Simulation summary

According to DFT (r2SCAN), monoclinic Ti₃VB₄ (space group Cm) has a shortest distance from V to its first shell of neighbours of 2.306 Å and a longest distance from V to its first shell of neighbours of 2.509 Å.
According to DFT-PBEsol, orthorhombic V₂Cr₂Al₅ (space group Immm) (under biaxial strain of +2% in the (001) plane) (remark: doubtful) has a shortest distance from V to its first shell of neighbours of 2.412 Å.